Simulation summary

According to DFT-PBEsol, orthorhombic LaZnGa (Ima2, no. 46) has a density of electronic states g(E) within roughly 0.2 eV on either side of the Fermi level of 0.485 states/eV per atom, a G_VRH of 42.21 GPa, an aggregate Young's modulus Y (VRH) of 103.5 GPa, a Drude plasma energy ħω_p averaged over directions of 2.350 eV, a bulk resistivity × MFP, directional mean of 35.73 10⁻¹⁶ Ω m² and a νH of 0.225.
At the DFT (r2SCAN) level, cubic LiRh2Sn (Fm-3m, no. 225) shows a lowest Γ-point phonon frequency excluding acoustic modes (imaginary reported as negative) of 182.3 cm⁻¹.